Computed values

RPBE//rev-vdW-DF2 gives the MoO2(NH)Br2(ad) → MoO2(HBr)NBr(ad) step on the Mo/N termination of β-Mo2N(001) (remark: this method puts whole depositions too far uphill) a reaction energy (each species adsorbed separately) of 1.31 eV.
r2SCAN on r2SCAN+rVV10 geometries predicts that the reaction Sr-O + H2O → Sr-OH + H-O of one molecule with one Sr-O bond in SrTiO3 (amorphous) (lowest identified by screening such bonds) (remark: the same calculation in r2SCAN+rVV10 missed its lab check on reaction energies; a learned potential made the glass; the search is unsure in glasses with a metal; the attacked bond doesn't fully break) has a reaction energy (from the free gas and the empty glass, negative if favourable) of -0.95 eV.
optB88-vdW//rev-vdW-DF2 gives the decomposition of surface-bound SiHI2 to surface-bound SiI2 and hydrogen adatom on Mo(111) (remark: not checked against measurements) a reaction energy (each species adsorbed separately) of -0.42 eV.
RPBE//r2SCAN+rVV10 gives the reaction H* + H* → H2(g) (recombinative desorption) at neighbouring atoms of two dimers in one row (Si-H and Si-H) on H-covered Si0.25Ge0.75(001)-2×1 (2.51 nm² cell) (remark: not checked against measurements; one random arrangement of the alloy) a reaction energy (to the separated products) of 2.09 eV, a reaction energy (to the adsorbed products, before desorption) of 2.11 eV and a desorption energy of the gaseous product of -0.02 eV.
RPBE//rev-vdW-DF2 gives the dissociation step *CCN → *CN + *C on the Al-terminated (100) facet of RuAl (remark: not checked against measurements) a reaction energy (each species adsorbed separately) of 0.49 eV.
ωB97M-V//r2SCAN+rVV10 predicts that the reaction OH* + Hhfac → hfac* + H2O (Hhfac = hexafluoroacetylacetone (enol)) on amorphous SiO2 with 4.1 OH per nm² (1.45 nm² cell) (remark: not checked against measurements; one patch of a glass that a learned potential made; the slab has a lower form) has a reaction energy (from the separated reactants to the adsorbed products) of -0.47 eV, a reaction energy (from the separated reactants to the separated products) of -0.12 eV and a desorption energy of the gaseous product of 0.35 eV.
optB88-vdW//rev-vdW-DF2 gives the reaction Al(CH3CH(CH2)CH3)2Br* → Al(CH3CH(CH2)CH3)Br* + CH3CH(CH2)CH3* on Al-terminated Al3Ti(110) (remark: this method puts whole depositions too far uphill) a reaction energy (each species adsorbed separately) of -0.28 eV.
rev-vdW-DF2 gives the reaction Si3H8* → SiH3SiH2* + SiH3* on Mo/Si-terminated tetragonal MoSi2(110) (remark: not checked against measurements; an adsorbate has partly split) a reaction energy (each species adsorbed separately) of -0.06 eV.
optB88-vdW//rev-vdW-DF2 predicts that the elementary step cyclo[C(CHCH)CHCHCHCH]* → cyclo[C(CCH)CHCHCHCH]* + H* on the Al/Co-terminated CoAl(110) surface (remark: not checked against measurements) has a reaction energy (each species adsorbed separately) of -0.25 eV.
RPBE//rev-vdW-DF2 gives the decomposition of surface-bound SiH2Cl to surface-bound SiH2 and chlorine adatom on Cu(111) (remark: not checked against measurements) a reaction energy (each species adsorbed separately) of 0.24 eV.
HSE06-D3(BJ)//r2SCAN+rVV10 gives the etch step *OH + *OH → *O + H2O(g) (H2O forming from OH and a neighbouring OH; once the site has reacted with 2 HCl) on bare NiO(100) (1.38 nm² cell) (remark: not checked against measurements; no Hubbard U; the initial surface may have a lower form) a reaction energy (to the separated products) of 1.20 eV and a reaction energy (to the adsorbed products, before desorption) of 1.30 eV.
rev-vdW-DF2 gives the reaction Sc(acac)2* → Sc(acac)* + acac* on Sc/Si-terminated ScSi(010) (axes c < a < b) (acac: acetylacetonate) (remark: this method puts whole depositions too far uphill; the program warned about an electronic state) a reaction energy (each species adsorbed separately) of 1.85 eV.
r2SCAN+rVV10 gives the reaction O-H* + Mo(NtBu)2(NMe2)2 → O-Mo(NtBu)(NHtBu)(NMe2)2* (Mo(NtBu)2(NMe2)2 = bis(tert-butylimido)bis(dimethylamido)molybdenum) on amorphous TiO2 with 4.1 OH per nm² (1.46 nm² cell) (remark: not checked against measurements; one patch of a glass that a learned potential made) a reaction energy (from the separated reactants to the adsorbed products) of -2.39 eV.
r2SCAN+rVV10//rev-vdW-DF2 gives the decomposition of surface-bound CH3CH2CHCH2 to surface-bound CH3CHCHCH2 and hydrogen adatom on Rh(111) (remark: not checked against measurements; the slab's lower magnetic state isn't used) a reaction energy (each species adsorbed separately) of -0.54 eV.
r2SCAN+rVV10 predicts that the reaction O-H* + Ru(dmbd)(CO)3 → O-Ru(CO)3(dmbd·H)* (Ru(dmbd)(CO)3 = tricarbonyl(2,3-dimethylbutadiene)ruthenium) on amorphous HfO2 surface bearing 6.7 OH groups per nm² (simulation cell cross-section 1.19 nm²) (remark: not checked against measurements; one patch of a glass that a learned potential made) has a reaction energy (from the separated reactants to the adsorbed products, with the surface annealed) of -0.05 eV.
r2SCAN+rVV10//rev-vdW-DF2 predicts that the decomposition of chemisorbed or physisorbed HfHNCl to surface-bound HfNCl and H on Hf/N-terminated HfN(100) (remark: this method puts whole depositions too far uphill; the program warned about an electronic state) has a reaction energy (each species adsorbed separately) of 0.57 eV.
HSE06-D3(BJ)//r2SCAN+rVV10 predicts that the reaction [C8H17S]* + Mo(CO)6 → [C8H17S]Mo(CO)5* + CO at a full inhibitor layer of 1-octanethiol (bound by OctSH + OH* → C8H17S* + H2O; 4.5 per nm²) on amorphous Al2O3 surface bearing 7.2 OH groups per nm² (simulation cell cross-section 1.11 nm²) (remark: not checked against measurements; one patch of a glass that a learned potential made; the slab has a lower form) has a reaction energy (from the separated reactants to the adsorbed products) of 2.15 eV.
rev-vdW-DF2//r2SCAN+rVV10 gives the reaction AsH2* + H* → AsH* + H2(g) (elimination from an adsorbed fragment; the group's H leaves with the other site's H) at neighbouring atoms of two dimers in one row (Ge-AsH2 and Ge-H) on H/Si(001)-(2×1), H-covered everywhere but the reaction site (periodic surface cell, 2.36 nm²) (remark: not checked against measurements) a reaction energy (to the separated products) of 0.80 eV.
r2SCAN+rVV10//rev-vdW-DF2 predicts that the decomposition of surface-bound CH2CO to surface-bound CH2C and oxygen adatom on Co(0001) (remark: not checked against measurements) has a reaction energy (each species adsorbed separately) of -0.65 eV.
r2SCAN+rVV10//rev-vdW-DF2 predicts that the reaction PF3* → PF2* + F* on Si-terminated IrSi(011) (axes b < a < c) (remark: not checked against measurements) has a reaction energy (each species adsorbed separately) of -1.25 eV.
HSE06-D3(BJ)//r2SCAN+rVV10 predicts that the etch step *NH2 + *NH → *N + NH3(g) (NH3 forming from NH2 and a neighbouring NH; once the site has reacted with 3 HF) on bare AlN(10-10) (0.93 nm² cell) (remark: not checked against measurements; the initial surface may have a lower form) has a reaction energy (to the separated products) of 5.01 eV and a reaction energy (to the adsorbed products, before desorption) of 2.86 eV.
r2SCAN+rVV10//rev-vdW-DF2 predicts that the reaction CH2CC* → CHCC* + H* on Al/Sc-terminated Al3Sc(111) (remark: not checked against measurements) has a reaction energy (each species adsorbed separately) of -0.39 eV.
RPBE//rev-vdW-DF2 predicts that CH3CHC(ads) → CH2CHC(ads) + H(ads) on Si-terminated Mo3Si(110) (remark: not checked against measurements) has a reaction energy (each species adsorbed separately) of 0.47 eV.
r2SCAN+rVV10//rev-vdW-DF2 predicts that the RhH(PF3)2* → RhH(PF3)* + PF3* reaction on silicon-terminated MnP-type RhSi(011) (axes b < a < c) (remark: this method puts whole depositions too far uphill) has a reaction energy (each species adsorbed separately) of 0.39 eV.
rev-vdW-DF2//r2SCAN+rVV10 gives the etch step F2(g) → F (on a further Si and a further Si) + F (on the site's own Si), with the surface's Si-Si parted (the first reaction of F2 near the Si-Ge dimer bond of (*Ge)2(*GeH)SiH; Ge in place of three of the site's Si neighbours) on Si(100)-(2×1), with one H on each dimer atom (1.18 nm² cell) (remark: not checked against measurements) a reaction energy (from the separated reactants to the product) of -5.92 eV.
rev-vdW-DF2 gives the decomposition of surface-bound SiHF3 to surface-bound SiHF2 and fluorine adatom on Ir(211) (remark: not checked against measurements) a reaction energy (each species adsorbed separately) of -0.06 eV.
optB88-vdW//rev-vdW-DF2 gives Ta(CH3)Cl2(ads) → Ta(CH3)Cl(ads) + Cl(ads) on Si-terminated TaSi2(10-12) (remark: this method puts whole depositions too far uphill; the surface itself rearranges) a reaction energy (each species adsorbed separately) of 0.06 eV.
rev-vdW-DF2 predicts that the reaction NH3* + F* → NH2* + HF* on Al-terminated Al3Ta(110) (remark: not checked against measurements) has a reaction energy (each species adsorbed separately) of 1.05 eV.
optB88-vdW//r2SCAN+rVV10 predicts that the reaction Mo(CO)6 → Mo(CO)5* + CO* at a full inhibitor layer of 2,2,6,6-tetramethyl-3,5-heptanedione (enol) (bound by Hthd → C11H19O2* + ½ H2; 1.3 per nm²) on clean (110) surface of tungsten (simulation cell cross-section 1.48 nm²) (remark: not checked against measurements) has a reaction energy (from the separated reactants to the adsorbed products) of -2.87 eV.
r2SCAN+rVV10//rev-vdW-DF2 predicts that decomposition of adsorbed CH3CCCCH3 to adsorbed CH3CC and adsorbed CH3C on Al/Ni-terminated NiAl(110) (remark: not checked against measurements) has a reaction energy (each species adsorbed separately) of 0.24 eV.
r2SCAN+rVV10//rev-vdW-DF2 predicts that the decomposition of surface-bound CHCO to surface-bound CHC and oxygen adatom on Pt(111) (remark: not checked against measurements) has a reaction energy (each species adsorbed separately) of 1.31 eV.
optB88-vdW//r2SCAN+rVV10 predicts that the reaction O-H* + MoOF4 → O-MoOF3* + HF on hydroxylated ZrO2(-111) in the monoclinic phase, with 4.5 bridging OH/nm² (simulation cell cross-section 1.33 nm²) (remark: not checked against measurements; other bonds change too) has a reaction energy (from the separated reactants to the separated products) of -2.02 eV and a desorption energy of the gaseous product of 0.84 eV.